DFT results

1. one F atom replacing one O atom in amorphous In-Ga-Zn oxide (In:Ga:Zn atomic ratio 5:1:3), at an O site originally bonded to Zn at 1.91 Å, Zn at 1.98 Å, In at 2.16 Å, In at 2.23 Å: HSE06 (relaxed in HSE06) (remark: a learned potential made the glass; not checked against measurements; one site in one model) reaction energy of filling the O vacancy (negative if favourable) (from ½F2, charge +2 when empty and +1 when filled, Fermi level at the conduction band minimum) -3.80 eV
2. GaN (space group P63mc), I2 stacking fault on (0001), under 2% tensile biaxial strain in the plane: DFT-r2SCAN (remark: not checked against measurements) fault energy 62.4 mJ/m²
3. wurtzite Al0.75Sc0.25N containing 8.33 at.% lanthanum relative to total cations, (0001) film at +1% biaxial strain, one quasi-random Al32Sc12La4N48 cell, uniform polarization reversal through the layered hexagonal structure: r2SCAN+rVV10 volume per cation site (at the transition state) 22.19 Å³, c/a ratio (at the transition state) 1.394, computed band gap (at the transition state) 1.8 eV
4. hydrogen-passivated Si0.5Ge0.5(100)-(2×1) surface with a single H on every dimer atom, reaction Ge-H* + SiH2Cl2 → Ge-Cl* + SiH3Cl, 1.22 nm² cell, gas at 10 Pa: transition-state theory on optB88-vdW//r2SCAN+rVV10 (remark: r2SCAN+rVV10 missed its lab check on sticking probabilities; one random arrangement of the alloy) Arrhenius activation energy of the reaction from the adsorbed state (250 °C) 1.17 eV, log10 of the rate constant of the reaction from the adsorbed state in s⁻¹ (250 °C) 1.0, log10 of the reverse rate constant in s⁻¹ (250 °C) 1.9, log10 of the reaction probability per collision (250 °C) -11.9
5. the gas-phase reaction MoOBr3 → MoOBr2 + Br: ωB97M(2)//PBE0-D3(BJ) bond dissociation enthalpy at 298 K 271.5 kJ/mol
6. one Ti atom on a free-standing 1H-MoTe2 sheet with an isolated Mo vacancy: r2SCAN+rVV10 (remark: not checked against measurements; the top is a crossing of two electronic states; leaving the opening costs more) barrier to pass through the sheet from its deepest site 5.51 eV
7. electron-impact ion-pair formation from gas-phase Se(SiH3)2 producing Se(SiH3)⁻ and SiH3⁺: r2SCAN-D4//ωB97X-D3(BJ) (remark: not checked against measurements) thermochemical threshold energy at 0 K 8.81 eV
8. gas-phase reaction BiEt → Bi + Et: ωB97M(2)//PBE0-D3(BJ) (remark: not checked against measurements) bond dissociation enthalpy at 298 K 154.9 kJ/mol
9. aqueous [Co(NH2OH)(OH)(H2O)4]⁺, octahedral, quartet, ligand bound by 1 amine N, protonated at O on N; ligand, in any protonation state: hydroxylamine: B3LYP-D4/C-PCM with no outer waters bond length from Co to the ligand's amine N 2.170 Å, bond length from Co to hydroxide 1.991 Å, shortest bond length from Co to water 2.151 Å, longest bond length from Co to water 2.188 Å
10. a-InGaZnO (In:Ga:Zn = 2:1:1), O atom (bonded to 2 In and 1 Zn at 1.95 to 2.13 Å), defect-free, quenched sample 7: r2SCAN with semicore states (remark: such values missed their lab check; a learned potential made the glass) quadrupole coupling C_Q of ¹⁷O -2.57 MHz
11. uncovered amorphous HfO2 surface, etch step CF4(g) → CF3 (on 1 O) + F (on 1 Hf) (CF4 breaking its C-F bond), 1.19 nm² cell: rev-vdW-DF2//r2SCAN+rVV10 (remark: not checked against measurements; one patch of a glass that a learned potential made) adsorption energy before reaction (negative if bound) -0.30 eV, reaction energy (from the separated reactants to the product) -1.87 eV
12. the gas-phase dissociative ionization e⁻ + YCl2(NCO) → YCl(NCO) + Cl⁺ + 2 e⁻: B2GP-PLYP-D3(BJ)//ωB97X-D3(BJ) (remark: not checked against measurements) thermochemical threshold energy at 0 K 18.13 eV
13. cyclic CH(CH2CH3)CH2CH2CH2CH2CH2 adsorbed on the Ru(10-11) surface: rev-vdW-DF2 (remark: this method missed its lab check on binding energies) harmonic free energy of adsorption at 10 Pa (200 °C) 0.22 eV, harmonic free energy of adsorption at 10 Pa (300 °C) 0.47 eV, harmonic free energy of adsorption at 10 Pa (400 °C) 0.73 eV
14. the aqueous conversion of [TiCl(OH)3(H2O)2] (distorted octahedral, singlet) to [TiCl(OH)3(H2O)] (trigonal bipyramidal, singlet), balanced by liquid water: ωB97M-V/SMD//B3LYP-D4 with no outer waters (remark: not checked against measurements) standard Gibbs energy change at 25 °C 4.9 kJ/mol
15. zinc-blende CdS, antimony at the sulfur position (SbS): DFT-r2SCAN Bader charge of the Sb atom (defect charge +5) 1.22 e, Bader charge of the Sb atom (defect charge +3) 0.49 e, Bader charge of the Sb atom (defect charge -1) -0.54 e
16. clean Si(100)-p(2×2) with buckled dimers, N atom (bonded to 2 C and Ta; one of 3 alike) of intact adsorbed Ta(NMe2)5, coverage 0.85 per nm²: r2SCAN ΔSCF on r2SCAN+rVV10 geometries (remark: not checked against measurements; partly dissociated, with a bond stretched by over 18%; at best metastable, as a reacted form is lower) initial-state part of the N 1s shift (relative to N bonded to 2 C and Ta in gaseous Ta(NMe2)5, 1.45, 1.45 and 2.04 Å from its heavy neighbours) 3.60 eV
17. gaseous C3F3, name: trifluoropropargyl radical: binary-encounter-Bethe (BEB) theory on Hartree-Fock orbitals with an ωB97M-V threshold (remark: not checked against measurements) electron-impact ionization rate coefficient (Maxwellian electrons, kT = 2 eV) 1.1e-16 m³/s, electron-impact ionization rate coefficient (Maxwellian electrons, kT = 3 eV) 8.6e-16 m³/s, electron-impact ionization rate coefficient (Maxwellian electrons, kT = 5 eV) 5.9e-15 m³/s, electron-impact ionization rate coefficient (Maxwellian electrons, kT = 10 eV) 3.6e-14 m³/s
18. Nb(110) with 7.3 F per nm² on its terrace, etch step *NbF4 + *F → NbF5(g) (the Nb is an adatom, and takes F from the terrace), 1.23 nm² cell: rev-vdW-DF2//r2SCAN+rVV10 (remark: not checked against measurements; a higher saddle may lie on the way) activation barrier 0.76 eV, reverse barrier (from the adsorbed products) 0.08 eV, overall barrier (largest rise from any state to a later one, desorption included) 3.08 eV
19. the reaction SiBr3* → SiBr2* + Br* on Mo(110): rev-vdW-DF2 (remark: not checked against measurements) reaction energy (each species adsorbed separately) -1.91 eV
20. uncovered (111) face of rhodium, Cl atom (in ClSi; bonded to Si) of reacted SiCl2 (split into ClSi (on Rh) and Cl (on Rh)), coverage 1.01 per nm²: PBEsol ΔSCF on r2SCAN+rVV10 geometries (remark: not checked against measurements; other products may be lower) core-level Cl 2p3/2 binding-energy shift (relative to Cl bonded to Si in gaseous SiCl2, after adding the adsorbate-free surface's work function) -1.87 eV
21. α-cristobalite SiO2(101) surface with 4.9 single silanol groups per nm², C atom (in C12H16HfN; bonded to H, 2 C and Hf; one of 8 alike) of the adsorbed product of the step O-Hf(MeCp)2(OMe)* + NH3 → O-Hf(MeCp)2(NH2)* + MeOH (earlier: Hf(MeCp)2Me(OMe) binds at O-H and loses Me as CH4), coverage 0.61 per nm²: PBEsol ΔSCF on r2SCAN+rVV10 geometries (remark: its lab check passed, but had no case like this; the product may have lower forms) core-level C 1s binding energy (from the vacuum level of the adsorbate-free surface, calibrated to one measured line) 290.20 eV
22. Pd2Al3 (space group P-3m1), C substituting for Pd in an off-center position: RPBE + defect scattering theory (remark: not checked against measurements) residual resistivity in the dilute limit (averaged over directions) 33.6 μΩ cm per at.%
23. a-InGaZnO (In:Ga:Zn = 3:1:2), In atom (with a share of the trapped electrons; neighbours O at 2.06, 2.07, 2.17, 2.26 and 2.27 Å; nearest metal In at 3.02 Å; 4.7 Å from the defect) at an O vacancy holding one H (charge -1; as H on metal; the missing O was bonded to 2 In, 1 Ga and 1 Zn; nearest metals Zn at 1.9 Å, Ga at 2.0 Å, In at 2.1 Å, In at 2.4 Å and Ga at 3.4 Å): r2SCAN ΔSCF (remark: not checked against measurements; a learned potential made the glass; it may ionize in a larger cell; metals trap two of the electrons, and in HSE06 such forms are almost never as stable as charge +1; without the cell's charged background, about 0.2 eV higher per unit of positive charge) core-level In 3d binding-energy shift (relative to its element's mean in the defect-free film) -0.28 eV
24. the gas-phase dissociative ionization e⁻ + MgCpBr → MgBr + Cp⁺ + 2 e⁻: r2SCAN-D4//ωB97X-D3(BJ) (remark: not checked against measurements) thermochemical threshold energy at 0 K 11.63 eV
25. 2H-WS2 (P63/mmc) with 6.25% of the S atoms replaced by P (2.3×10²¹ cm⁻³), bulk layered crystal, periodic array of neutral dopants, at the undoped r2SCAN+rVV10 lattice, no spin-orbit coupling: HSE06 on r2SCAN+rVV10 geometries (remark: this method missed its lab check) computed change in the band gap on doping (between the host-like band edges) -0.304 eV
26. InGaZnO4 (amorphous, low density, 5.24 g/cm³), O atom (of a hydroxyl; neighbours Ga at 1.89 Å (which has 4 O), Zn at 2.02 Å (4 O); H at 0.973 Å; 0.97 Å from the defect) at interstitial H (charge +1; as a hydroxyl; nearest metals Ga at 2.4 Å, Zn at 2.5 Å, Ga at 2.7 Å, Ga at 3.4 Å and Zn at 3.5 Å): r2SCAN ΔSCF (remark: a learned potential made the glass; without the cell's charged background, about 0.2 eV higher per unit of positive charge) core-level O 1s binding-energy shift (relative to its element's mean in the defect-free film) 1.35 eV
27. SiO2/Si(001) structure after nitridation, Si dangling bond (backed by three Si) with added F (charge 0; 0.6 Å into the Si from the interface; nearest its centre are F at 0.8 Å, Si at 0.8 Å and Si at 2.7 Å) in a stack: PBEsol on HSE06 geometries (remark: atoms' shifts narrowly missed their lab check; one small model of the interface) initial-state Si 2p binding-energy shift caused by the defect (one atom 0.8 Å from the defect's centre) 0.78 eV, initial-state Si 2p binding-energy shift caused by the defect (one atom 2.7 Å from the defect's centre) -0.04 eV, initial-state Si 2p binding-energy shift caused by the defect (mean over 2 atoms 2.8 Å from the defect's centre) -0.03 eV, initial-state O 1s binding-energy shift caused by the defect (one atom 3.3 Å from the defect's centre) -0.04 eV, initial-state O 1s binding-energy shift caused by the defect (one atom 3.4 Å from the defect's centre) -0.13 eV, initial-state N 1s binding-energy shift caused by the defect (one atom 3.5 Å from the defect's centre) 0.01 eV
28. gas-phase ligand exchange between SiCl(CH3)3 and AlH3 to form SiHCl(CH3)2 and AlH2(CH3): ωB97M-V//ωB97X-D3(BJ) Eckart tunneling factor at the highest transition state (100 °C) 1, Eckart tunneling factor at the highest transition state (200 °C) 1, Eckart tunneling factor at the highest transition state (300 °C) 1, Eckart tunneling factor at the highest transition state (400 °C) 1
29. the reaction SiCl2CH3* → CH3* + SiCl2* on Si-terminated hexagonal MoSi2(10-11): harmonic transition-state theory on optB88-vdW//rev-vdW-DF2 (remark: the same calculation in rev-vdW-DF2 missed its lab check on barriers) log10 of the forward rate constant in s⁻¹ (200 °C) 4.8, log10 of the forward rate constant in s⁻¹ (300 °C) 6.1, log10 of the forward rate constant in s⁻¹ (400 °C) 7.0, log10 of the backward rate constant in s⁻¹ (300 °C, per site at unit coverages) 3.0
30. gaseous Ru(CO)4(N2), name: tetracarbonyl(dinitrogen)ruthenium: ωB97X-D3(BJ) zero-point energy 1.125 eV
31. clean (101) face of TiO2 in the anatase structure, Cl atom (in Cl2Hf; bonded to Hf) of the adsorbed product of the step HfCl3* → HfCl2* + Cl* (earlier: HfCl4 dissociates at its bond to Cl), coverage 0.86 per nm²: HSE06 ΔSCF on r2SCAN+rVV10 geometries (remark: not checked against measurements; the product may have lower forms) core-level Cl 2p3/2 binding-energy shift (relative to Cl bonded to Hf in gaseous HfCl4) -2.19 eV
32. a-InGaZnO (In:Ga:Zn = 2:2:1), Ga atom (bonded to 4 O; 3.50 Å from the defect) at interstitial H (charge -1; as a hydroxyl; nearest metals Zn at 2.4 Å, Zn at 2.5 Å, In at 2.8 Å, In at 2.9 Å and In at 2.9 Å): LAK on r2SCAN geometries (remark: such values missed their lab check; a learned potential made the glass; metals trap two of the electrons, and in HSE06 such forms are almost never as stable as charge +1; includes a lasting rearrangement of the glass) quadrupole coupling C_Q of ⁷¹Ga -14.1 MHz